Rh4ScY3Te4 (#215); MACE-MPA-0+D3(BJ) (machine-learned potential); G_VRH: 45.07 GPa; Hill Young's modulus E_H: 120.8 GPa; highest zone-center phonon frequency of the computed cell: 198.2 cm⁻¹; E_mix (ref. ScRhTe and YRhTe, both F-43m): 4.177 meV atom⁻¹; Voigt-Reuss-Hill Poisson ratio ν_VRH: 0.340; longitudinal sound velocity v_l (polycrystalline): 4.883 km/s
Hf2YBa3O9 (#164); HSE; G_VRH: 78.98 GPa; Hill Young's modulus E_H: 199.8 GPa; elastic stiffness constant C11: 242.3 GPa; elastic stiffness constant C12: 85.48 GPa; elastic stiffness constant C13: 98.22 GPa; elastic stiffness constant C33: 228.4 GPa